Formula & System & Theory & Remark & Result \\
\hline
amorphous In-Ga-Zn-O (In:Ga:Zn = 1:3:2) & Zn atom (bonded to 4 O; 2.58 Å from the defect) at an O vacancy holding one H (charge +1; as H on metal; the missing O was bonded to 1 In, 1 Ga and 2 Zn; nearest metals Ga at 1.8 Å, Zn at 1.9 Å, In at 2.4 Å, Zn at 2.6 Å and Ga at 3.6 Å) & HSE06 on r2SCAN geometries & such values missed their lab check; a learned potential made the glass & QCC C_Q for Zn-67 26.5 MHz \\
amorphous In-Ga-Zn oxide (In:Ga:Zn = 3:1:2) & Zn atom (bonded to 4 O; 3.62 Å from the defect) at an O vacancy (charge +2; the missing O was bonded to 3 In and 1 Zn; nearest metals In at 2.4 Å, In at 2.5 Å, In at 2.6 Å, Zn at 2.8 Å and In at 3.5 Å) & HSE06 on r2SCAN geometries & such values missed their lab check; a learned potential made the glass; the sign means little, as η is near 1 & QCC C_Q for Zn-67 -16.4 MHz \\
non-crystalline Ga-Zn oxide of metal composition Ga:Zn = 1:5 & Zn atom (bonded to 4 O; to 5 O without the defect; 3.46 Å from the defect) at an O vacancy (charge 0; the missing O was bonded to 4 Zn; nearest metals Zn at 1.4 Å, Zn at 1.9 Å, Zn at 1.9 Å, Ga at 3.3 Å and Zn at 3.5 Å) & LAK on r2SCAN geometries & such values missed their lab check; a learned potential made the glass & QCC C_Q for Zn-67 21.6 MHz \\
amorphous In-Ga-Zn oxide (In:Ga:Zn = 1:1:2) & Zn atom (bonded to 4 O at 1.94 to 2.02 Å) (the higher in coupling of 2 such), defect-free, quenched sample 1 & LAK on r2SCAN geometries & such values missed their lab check; a learned potential made the glass & QCC C_Q for Zn-67 22.6 MHz \\
amorphous In-Ga-Zn-O (In:Ga:Zn = 5:1:3) & Zn atom (bonded to 4 O; to 5 O without the defect; 3.61 Å from the defect) at interstitial H (charge -1; as H on metal; nearest metals Zn at 1.7 Å, In at 1.9 Å, In at 2.9 Å, Zn at 3.1 Å and In at 3.5 Å) & HSE06 on r2SCAN geometries & such values missed their lab check; a learned potential made the glass; usually not the lowest form at this charge; includes a lasting rearrangement of the glass & QCC C_Q for Zn-67 41.6 MHz \\
amorphous In-Ga-Zn-O (In:Ga:Zn = 4:2:3) & Zn atom (bonded to 4 O; 2.84 Å from the defect) at interstitial H (charge -1; as a hydroxyl; nearest metals In at 2.3 Å, Zn at 2.5 Å, In at 2.6 Å, Zn at 2.8 Å and In at 2.9 Å) & LAK on r2SCAN geometries & such values missed their lab check; a learned potential made the glass; metals trap two of the electrons, and in HSE06 such forms are almost never as stable as charge +1; includes a lasting rearrangement of the glass & QCC C_Q for Zn-67 29.1 MHz \\
melt-quenched amorphous InGaZnO$_4$ (quench rate 270 K/ps) & Zn atom (bonded to 4 O; to 5 O without the defect; 3.42 Å from the defect) at an O vacancy (charge 0; the missing O was bonded to 1 In, 1 Ga and 2 Zn; nearest metals Zn at 1.7 Å, Zn at 1.7 Å, Ga at 1.7 Å, In at 2.4 Å and In at 3.4 Å) & r²SCAN & such values missed their lab check; a learned potential made the glass; includes a lasting rearrangement of the glass & QCC C_Q for Zn-67 20.5 MHz; electric field gradient asymmetry parameter 0.53 \\
non-crystalline Ga-Zn oxide of metal composition Ga:Zn = 1:1 & Zn atom (bonded to 4 O; 2.84 Å from the defect) at an O vacancy (charge +2; the missing O was bonded to 2 Ga and 2 Zn; nearest metals Ga at 1.8 Å, Ga at 2.4 Å, Zn at 2.5 Å, Zn at 2.8 Å and Zn at 2.8 Å) & r²SCAN & such values missed their lab check; a learned potential made the glass; includes a lasting rearrangement of the glass & QCC C_Q for Zn-67 -25.7 MHz; electric field gradient asymmetry parameter 0.57 \\